Simulation summary

compound, system, theory, remark, transition level above valence band of amorphous InGa3Zn2O8 (+1/0) [eV]
V_O near the a-Al2O3/a-InGa3Zn2O8 interface, "4.0 Å deep in the a-Al2O3 layer measured from interface 2, bonded to 3 Al", r2SCAN, one site in one model; one charge is only metastable; the same calculation in HSE06 missed its lab check, 2.03